Computed values

With scattering in proportion to the density of states in r²SCAN with spin-orbit coupling, we obtain for LiTb3SnTe3 in Pm-3m (temperature: 300, doping: 20) a Seebeck coefficient with 10²⁰ electrons per cm³ at 300 K, with scattering in proportion to the density of states of -18 μV/K and a Seebeck coefficient with 10²⁰ holes per cm³ at 300 K, with scattering in proportion to the density of states of -25 μV/K.

Calculations on SrH2 in I4/mmm (temperature: 300, doping: 20) with scattering in proportion to the density of states in r²SCAN with spin-orbit coupling yield a Seebeck coefficient with 10²⁰ electrons per cm³ at 300 K, with scattering in proportion to the density of states of -117 μV/K and a Seebeck coefficient with 10²⁰ holes per cm³ at 300 K, with scattering in proportion to the density of states of 28 μV/K.